Simulation summary

Compound & Space group & Functional & Result \\
\hline
Sc2Ru6BC & Fm-3m, #225 & DFT-r2SCAN & EFG tensor eigenvalue V_zz for Sc 0.00 ×10²¹ V/m²; EFG tensor eigenvalue V_zz for Ru -10.9 ×10²¹ V/m²; asymmetry parameter of the electric field gradient at Ru 0.00; magnitude of C_Q(Ru) 121 MHz; highest-frequency Ru NQR line 36.4 MHz; EFG tensor eigenvalue V_zz for B 0.00 ×10²¹ V/m² \\
LaIr6Ge4 & P-6m2, #187 & DFT-r2SCAN & EFG tensor eigenvalue V_zz for La -7.24 ×10²¹ V/m²; asymmetry parameter of the electric field gradient at La 0.00; magnitude of C_Q(La) 36.1 MHz; highest-frequency La NQR line 7.73 MHz \\
Sm5Si3C & P6_3/mcm, #193 & DFT-r2SCAN & EFG tensor eigenvalue V_zz for Si 4.01 ×10²¹ V/m²; asymmetry parameter of the electric field gradient at Si 0.18; EFG tensor eigenvalue V_zz for C -1.26 ×10²¹ V/m²; asymmetry parameter of the electric field gradient at C 0.00 \\
Ta3Rh4Cu & Pmma & DFT-r2SCAN & EFG tensor eigenvalue V_zz for Cu -1.57 ×10²¹ V/m²; asymmetry parameter of the electric field gradient at Cu 0.20; magnitude of C_Q(Cu) 8.37 MHz; highest-frequency Cu NQR line 4.21 MHz \\
C18H12O14Y2 & P-1 & r2SCAN+rVV10 & EFG tensor eigenvalue V_zz for Y -3.10 ×10²¹ V/m²; asymmetry parameter of the electric field gradient at Y 0.63 \\
CaW2O(PO4)2 & Pnma, #62 & r2SCAN+U & EFG tensor eigenvalue V_zz for Ca -1.32 ×10²¹ V/m²; asymmetry parameter of the electric field gradient at Ca 0.65; magnitude of C_Q(Ca) 1.30 MHz; highest-frequency Ca NQR line 0.267 MHz \\
Sr2Ag12Ga5 & R-3m, #166 & DFT-r2SCAN & EFG tensor eigenvalue V_zz for Sr 2.56 ×10²¹ V/m²; asymmetry parameter of the electric field gradient at Sr 0.00; magnitude of C_Q(Sr) 18.9 MHz; highest-frequency Sr NQR line 3.15 MHz \\
CePd2Ga3 & P6/mmm, #191 & DFT-r2SCAN & EFG tensor eigenvalue V_zz for Pd -2.30 ×10²¹ V/m²; asymmetry parameter of the electric field gradient at Pd 0.15; magnitude of C_Q(Pd) 36.8 MHz; highest-frequency Pd NQR line 11.0 MHz; EFG tensor eigenvalue V_zz for Ga -6.35 ×10²¹ V/m²; asymmetry parameter of the electric field gradient at Ga 0.25 \\
ZnMnIn2Br6 & P1, #1 & r2SCAN+U+rVV10 & EFG tensor eigenvalue V_zz for Zn -2.99 ×10²¹ V/m²; asymmetry parameter of the electric field gradient at Zn 0.97; magnitude of C_Q(Zn) 8.83 MHz; highest-frequency Zn NQR line 2.35 MHz; EFG tensor eigenvalue V_zz for Mn 2.78 ×10²¹ V/m²; asymmetry parameter of the electric field gradient at Mn 0.96 \\
BaYbAsBr & R3m, #160 & r2SCAN+rVV10 & EFG tensor eigenvalue V_zz for Ba -0.53 ×10²¹ V/m²; asymmetry parameter of the electric field gradient at Ba 0.00; magnitude of C_Q(Ba) 3.05 MHz; highest-frequency Ba NQR line 1.52 MHz; EFG tensor eigenvalue V_zz for As 2.74 ×10²¹ V/m²; asymmetry parameter of the electric field gradient at As 0.00 \\
K5CuO2S & P4/mmm, #123 & r2SCAN+rVV10 & EFG tensor eigenvalue V_zz for Cu -9.94 ×10²¹ V/m²; asymmetry parameter of the electric field gradient at Cu 0.00; magnitude of C_Q(Cu) 52.9 MHz; highest-frequency Cu NQR line 26.5 MHz; EFG tensor eigenvalue V_zz for O 5.66 ×10²¹ V/m²; asymmetry parameter of the electric field gradient at O 0.00 \\
TaVWMo3 & P2_1/m, #11 & DFT-r2SCAN & EFG tensor eigenvalue V_zz for Ta -4.46 ×10²¹ V/m²; asymmetry parameter of the electric field gradient at Ta 0.59; magnitude of C_Q(Ta) 342 MHz; highest-frequency Ta NQR line 70.6 MHz; EFG tensor eigenvalue V_zz for V 0.58 ×10²¹ V/m²; asymmetry parameter of the electric field gradient at V 0.55 \\